Crystal  System  Functional  Remark  Result
β-Si3N4(0001) with NH2 and NH coverages of 6.0 and 6.0 nm⁻²  etch step (*N)2(*NH)SiCl + HCl(g) + H2O(g) → (*N)(*NH)SiCl2 + *NH + H2O(g) (HCl breaking the Si-N back bond (to *N), with H2O as the proton's relay), 1.50 nm² supercell  RPBE//r²SCAN+rVV10  r2SCAN+rVV10 missed its lab check on barriers; a higher saddle may lie on the way; a proton is already shared or passed in the adsorbed state  activation barrier (from the adsorbed state) 3.32 eV
amorphous SiO2 with 4.1 F/nm²  ligand transfer F* + AlH(CH3)2 → H* + AlF(CH3)2, which hands H to a top Si atom (originally bonded to 3 O and 1 F), surface unit cell of 1.45 nm²  HSE06-D3(BJ)//r²SCAN+rVV10  r2SCAN+rVV10 missed its lab check on barriers; a higher saddle may lie on the way; one patch of a glass that a learned potential made; the surface is metastable, as it has a lower form  activation barrier (from the adsorbed state) 0.40 eV; transition-state energy (relative to the separated reactants) -0.32 eV; reverse barrier (from the adsorbed products) 0.45 eV; overall barrier (largest rise from any state to a later one, desorption included) 0.40 eV
clean Si(001)-2×1  reaction Ge2H6(g) → Ge2H5* + H* (dissociative adsorption) at neighbouring atoms of two dimers in one row (bare Ge and bare Ge), 2.36 nm² cell  HSE06-D3(BJ)//r²SCAN+rVV10  r2SCAN+rVV10 missed its lab check on barriers  activation barrier (from the adsorbed state) 0.49 eV
six-coordinate site of α-AlF3(01-12)  ligand transfer F* + NbCl5 → Cl* + NbFCl4, which hands Cl to a top Al atom (originally bonded to 6 F), surface unit cell of 1.92 nm²  r²SCAN+rVV10  this method missed its lab check on barriers; a higher saddle may lie on the way; a lower path may exist  activation barrier (from the adsorbed state) 1.26 eV; transition-state energy (relative to the separated reactants) -0.55 eV; reverse barrier (from the adsorbed products) 1.03 eV
dimer-reconstructed Si(100)-(2×1) surface with each dimer atom capped by one Br  etch step (*Si)2SiBr2 + HBr(g) → (*Si)SiBr3 + *SiH (HBr breaking the Si-Si back bond; once the site has reacted with 1 Br2), surface unit cell of 1.18 nm²  HSE06-D3(BJ)//r²SCAN+rVV10  r2SCAN+rVV10 missed its lab check on barriers; a higher saddle may lie on the way; a lower path may exist; includes the strain of a crowded layer; one ligand starts as a bridge to another atom; other bonds change too; the saddle covers only a later part of the step  activation barrier (from the adsorbed state) 2.38 eV; transition-state energy (relative to the separated reactants) 2.14 eV; overall barrier (largest rise from any state to a later one) 2.38 eV
diamond(111):F, one F on each outermost C  etch step (*C)3CF + F(g) → (*C)2CF2 + *C• (F• breaking the C-C back bond), surface unit cell of 0.88 nm²  HSE06-D3(BJ)//r²SCAN+rVV10 with a CCSD(T) cluster correction  this method missed its lab check on barriers; semilocal DFT tends to lower or remove radicals' barriers  activation barrier (from the adsorbed state) 6.33 eV; transition-state energy (relative to the separated reactants) 6.31 eV
hydroxylated α-Al2O3 substrate, (0001) face, bridging OH site density 15.3 nm⁻²  reaction O-AlMeCl* + O3 → O-AlCl(CH2-OOOH)* (oxidant's insertion; following O-H* + AlMe2Cl → O-AlMeCl* + CH4; the grafted Al is bonded to one O and two OH of the surface), surface cell area 1.37 nm²  r²SCAN+rVV10  not checked against measurements; a barrierless path may exist; one determinant describes ozone poorly  activation barrier (from the adsorbed state) 0.33 eV; transition-state energy (relative to the separated reactants) -0.20 eV; reverse barrier 2.10 eV; overall barrier (largest rise from any state to a later one) 0.33 eV
fluorinated wurtzite ZnO(10-10) with 11.9 F per nm²  etch step *ZnF + HF(g) → *ZnF-F + H (on 1 O), where F is shared with Zn and Zn (HF splitting its H-F bond), before the step the site Zn has bonds of 1.88, 1.93 and 1.99 (to O) and 2.05 Å (to F), 1.34 nm² slab cell  r²SCAN+rVV10  not checked against measurements; a higher saddle may lie on the way; the saddle covers only a later part of the step; the surface is metastable, as it has a lower form  activation barrier (from the start of the path) 0.05 eV; transition-state energy (relative to the separated reactants) -0.86 eV; overall barrier (largest rise from any state to a later one) 0.05 eV
bare InP(110)  etch step *InF + HF(g) → *InF-F + H (on 1 P), where F is shared with In (HF splitting its H-F bond; once the site has reacted with 1 HF), 1.47 nm² cell  HSE06-D3(BJ)//r²SCAN+rVV10  not checked against measurements; a barrierless path may exist; a higher saddle may lie on the way; a lower path may exist  activation barrier (from the adsorbed state) 0.79 eV; transition-state energy (relative to the separated reactants) -0.27 eV; reverse barrier (from an intermediate) 0.44 eV
adatom-reconstructed clean Ge(111)-2×2  reaction SiHCl3(g) → SiCl3* + H* (dissociative adsorption; SiCl3 goes to the Ge rest atom and H to the Ge adatom) at an adatom and the nearest rest atom (bare Ge and bare Ge), surface cell area 1.66 nm²  r²SCAN+rVV10  this method missed its lab check on barriers  activation barrier (from the adsorbed state) 0.57 eV; transition-state energy (relative to the separated reactants) 0.16 eV; reverse barrier 0.48 eV; overall barrier (largest rise from any state to a later one) 0.57 eV
hydroxylated m-HfO2(-111) (2.3 terminal OH, 2.3 bridging OH and 2.3 H2O per nm²)  reaction O-H* + SiH2(NEt2)2 → O-SiH2(NEt2)* + HNEt2 (first ligand exchange), surface cell area 1.31 nm²  ωB97M-V//r²SCAN+rVV10  r2SCAN+rVV10 missed its lab check on barriers; a lower path may exist; other bonds change too  activation barrier (from the adsorbed state) 1.24 eV; transition-state energy (relative to the separated reactants) 0.10 eV; reverse barrier (from an intermediate) 1.54 eV; overall barrier (largest rise from any state to a later one, desorption included) 1.24 eV
bare rutile TiO2(110)  reaction NH3 → NH2* + H* (dissociative adsorption), 1.15 nm² cell  HSE06-D3(BJ)//r²SCAN+rVV10  r2SCAN+rVV10 missed its lab check on barriers; sensitive to the slab's thickness  activation barrier (from the adsorbed state) 0.76 eV; transition-state energy (relative to the separated reactants) -0.66 eV; reverse barrier 0.07 eV